Simulation summary

orthorhombic Cu3AsS2Se2 (space group #42), +2.4% biaxial strain in the (100) plane by LDA => electronic density of states near the Fermi level (within about 0.2 eV) 0.335 states/eV per atom